Compound, Symmetry, System, Functional, Remark, Result
VN, #187, "Pt diffusion by exchange with a vacancy, on N's site, paired with a vacancy of N, rich limits set by the pure elements or spontaneous vacancies, ignoring other compounds", PBEsol on r2SCAN geometries, the same calculation in r2SCAN missed its lab check; may not be converged with the cell's size; an upper bound; diffusion in real samples may be far faster, "activation energy of diffusion with equilibrium vacancies, V-rich 3.58 eV; activation energy of diffusion with equilibrium vacancies, N-rich 6.34 eV"
MoP, #187, "Hf diffusion by exchange with a vacancy, on Mo's site, paired with a vacancy of Mo, rich limits set by the pure elements or spontaneous vacancies, ignoring other compounds", PBEsol on r2SCAN geometries, the same calculation in r2SCAN missed its lab check; a structure wasn't relaxed in its final electronic state; a saddle isn't fully relaxed; diffusion in real samples may be far faster, "activation energy of diffusion with equilibrium vacancies, Mo-rich 6.53 eV; activation energy of diffusion with equilibrium vacancies, P-rich 5.01 eV"